Crystal	Functional	Remark	Energy barrier of the proposed pathway from the isolated adsorbed reactants [eV]
*CH3OH + *Cl → *CH3O + *HCl on Mo(111)	r2SCAN+rVV10//rev-vdW-DF2	the same calculation in rev-vdW-DF2 missed its lab check; freeing the products takes more than this barrier; a lower minimum lies just before the saddle; no saddle was found on the path; a reactant or product has no intact minimum	1.53